Computed values

HSE06 ΔSCF on r²SCAN+rVV10 geometries predicts that a surface Hf atom (bonded to 6 O, and to O of the adsorbate; 1.6 Å below the adsorbate-free surface's top heavy atom) beside the adsorbed product of the step Ru(chd)(CO)3 → Ru(chd)(CO)2* + CO (chd = 1,3-cyclohexadiene) on HfO2(-111) (monoclinic, hydroxylated, 2.3 terminal OH nm⁻² + 2.3 bridging OH nm⁻²) (adsorbed at a surface density of 0.76 × 10¹⁴ per cm²) (remark: its lab check passed, but had no case like this; its calibration, in a metal, may not carry over; the product may have lower forms; less sure for a transition metal in a compound) has a core-level Hf 4f7/2 binding energy (from the vacuum level of the adsorbate-free surface, calibrated to one measured line) of 21.67 eV.